At the r²SCAN+rVV10 level, perovskite SrZrO3:Ba (4 Ba_Sr per 8 f.u.) (single quasirandom configuration, fully relaxed at zero pressure) (remark: not checked against measurements) shows an energy relative to 0.5 perovskite SrZrO3 + 0.5 perovskite BaZrO3 of 61.6 meV per formula unit.